{"formula": "BaCu₂Si", "sg": "R3̄m", "case": "neutral Si-on-Cu antisite defect, 32-atom cell, from the pure elements", "xc": "HSE06", "remark": "doubtful: it includes the strain energy of another functional's geometry", "ΔEf [eV]": 0.20}
{"formula": "KAgF6", "sg": "R-3m", "case": "(11-20) surface, 11.5 Å film", "xc": "HSEsol", "EA [eV]": 7.95}
{"formula": "TiIrAl2", "sg": "I-4m2", "case": "(100) surface, 11.7 Å film", "xc": "vdW-DF-cx", "computed band-gap energy [eV]": 0.00}
{"formula": "(101̄0) Ca₃Sn surface", "sg": "P6₃/m", "case": "12.4 Å film", "xc": "HSE06", "vacuum work function [eV]": 2.61}
{"formula": "Cd₂GeTe₄", "sg": "I4̄2m", "xc": "PBEsol", "directional harmonic mean hole mass ⟨1/mh*⟩⁻¹ [m0]": 0.214}
{"formula": "Y3NiIn2Ga3", "sg": "P-62m", "xc": "HSE06", "average DOS within approximately ±0.2 eV of the Fermi level [states/eV per atom]": 0.307}
{"formula": "La₂AuGe", "sg": "P4/mmm", "case": "neutral missing Ge atom, 32-atom cell", "xc": "HSE06", "average DOS within approximately ±0.4 eV of the Fermi level [states/eV per atom]": 0.624}
{"formula": "4H-BaRuO₃", "xc": "r2SCAN", "a-axis length [Å]": 5.736, "c [Å]": 9.478, "experimental value": "a = 5.729, c = 9.5 Å (4H)"}
{"formula": "Sc₄FeCo₃", "sg": "I4/mmm", "case": "Ga incorporated on the Co sublattice (site 1 of 2), 1 in 12", "xc": "SevenNet-0 (machine-learned potential)", "substitution energy E_sub [eV]": -0.22}
{"formula": "SrMg₄AgZn₂", "sg": "R3̄m", "case": "Cd incorporated on the Ag sublattice, 1 in 4", "xc": "r²SCAN+D3(BJ)-ATM", "average DOS within approximately ±0.4 eV of the Fermi level [states/eV per atom]": 0.382}
{"formula": "Ag9In5", "sg": "P3m1", "case": "Cd substituting for In (site 4 of 5), 20% Cd", "xc": "r2SCAN", "a-axis length [Å]": 3.019, "c [Å]": 35.44, "average bond length at the dopant site (6 nearest neighbors) [Å]": 3.019, "change in cell volume per atom [%]": -1.361}
{"formula": "(001) Ca₂AgGaN surface", "sg": "P2₁/m", "case": "14.7 Å film", "xc": "r2SCAN", "vacuum work function [eV]": 2.45}
{"formula": "gamma-Ti₃O₅", "case": "W incorporated on the Ti sublattice (site 1 of 2), 4.17% W", "xc": "AM05", "average DOS within approximately ±0.4 eV of the Fermi level [states/eV per atom]": 0.650}
{"formula": "(110) Ge₂SnTe₄ surface", "sg": "C2/m", "case": "3.9 Å film", "xc": "HSE06", "remark": "doubtful", "vacuum work function [eV]": 4.66}
{"formula": "NbRhCu₄", "sg": "F4̄3m", "case": "Hf incorporated on the Nb sublattice, 1 in 4", "xc": "r²SCAN-L", "substitution energy E_sub [eV]": -1.10}
{"formula": "Ni₆InSb", "sg": "P6̄m2", "case": "neutral missing Ni atom (site 1 of 2), 24-atom cell, from the pure elements", "xc": "PBEsol", "ΔEf [eV]": 0.87}
{"formula": "M-YTaO4", "sg": "C2/c", "case": "Sc substituting for Ta, 1 in 4", "xc": "PBEsol+U", "net μ_spin per cell [μ_B]": 2, "largest local magnetic moment (spin contribution) [μ_B]": 0.575}
{"formula": "(112̄0) CdAlSbSe surface", "sg": "R3m", "case": "15.2 Å film", "xc": "r2SCAN", "ionization potential [eV]": 5.35}
{"formula": "In₂Ga₅As₆Sb", "sg": "Cm", "case": "neutral missing As atom (site 4 of 6), 42-atom cell", "xc": "BEEF-vdW", "computed gap between the highest occupied and lowest unoccupied levels [eV]": 0.000}
{"formula": "ScFe₄Ga", "sg": "F4̄3m", "case": "neutral missing Fe atom, 24-atom cell", "xc": "r2SCAN", "average DOS within approximately ±0.4 eV of the Fermi level [states/eV per atom]": 0.743, "spin polarisation near the Fermi level [%]": -35.82, "net μ_spin per cell [μ_B]": 34.47, "largest local magnetic moment (spin contribution) [μ_B]": 2.711}
{"formula": "Ti₂CO", "sg": "P4/mmm", "xc": "MACE-MPA-0 (machine-learned potential)", "incompressibility [GPa]": 275}
{"formula": "Hf₃Ta₂Se₁₀", "sg": "C2/m", "case": "sheet, 1 layer", "xc": "BEEF-vdW", "average DOS within approximately ±0.2 eV of the Fermi level [states/eV per atom]": 0.363}
{"formula": "ordered YHf₀.₅Zr₀.₅N₂", "sg": "P2/m", "case": "neutral Zr-on-Hf antisite defect, 32-atom cell, from the pure elements", "xc": "r2SCAN", "ΔEf [eV]": -0.01}
{"formula": "Hf₃Pt₂NiAl₃", "sg": "P31m", "case": "neutral missing Pt atom, 27-atom cell, from the pure elements", "xc": "HSE06", "remark": "doubtful: it includes the strain energy of another functional's geometry", "ΔEf [eV]": 3.86}
{"formula": "MgZrRhCu", "sg": "F4̄3m", "case": "Sc incorporated on the Zr sublattice, 1 in 8", "xc": "r2SCAN", "a-axis length [Å]": 6.379, "average bond length at the dopant site (8 nearest neighbors) [Å]": 2.778, "change in cell volume per atom [%]": -0.202}
{"formula": "(112̄0) Sr₂PdAl surface", "sg": "R3m", "case": "13.1 Å film", "xc": "PET-OMat-S (machine-learned potential)", "E_surf [J m⁻²]": 0.53}
{"formula": "ordered Cd₀.₂Zn₀.₈Se₀.₂Te₀.₈", "sg": "Imm2", "xc": "PBEsol", "formation energy [eV atom⁻¹]": -0.44}
{"formula": "YCo₂SiP", "sg": "I4mm", "xc": "PBEsol", "a-axis length [Å]": 3.792, "c [Å]": 9.519}
{"formula": "In2GaAlP4", "sg": "Pm", "case": "neutral Al vacancy (site 2 of 2), 32-atom cell", "xc": "r2SCAN", "remark": "doubtful: the cell, or its vacuum, may be too small for this result", "mean radial shift ⟨Δr⟩ of the defect's first neighbours (negative if inward) [Å]": 0.280, "largest atomic shift in the host crystal [Å]": 0.947}
{"formula": "(110) TaNbNi surface", "sg": "Fmmm", "case": "6.3 Å film", "xc": "PBEsol", "average DOS within approximately ±0.2 eV of the Fermi level [states/eV per atom]": 1.132}
{"formula": "ordered In₀.₂₅Ga₀.₂₅Al₀.₅N", "sg": "P4̄2c", "case": "Mg incorporated on the In sublattice, 1 in 4", "xc": "PBEsol+D3(BJ)", "remark": "doubtful: it includes the strain energy of another functional's geometry", "substitution energy E_sub [eV]": 0.10}
{"formula": "Ta₂O₅", "sg": "Pmmn", "case": "Ge incorporated on the O sublattice (site 1 of 3), 2.5% Ge", "xc": "HSE06", "computed maximum bandgap in the neighbourhood of the Fermi energy [eV]": 1.453, "computed gap between the highest occupied and lowest unoccupied levels [eV]": 1.226, "experimental value": "undoped Ta2O5 (phase not stated): band gap = 3.9 eV"}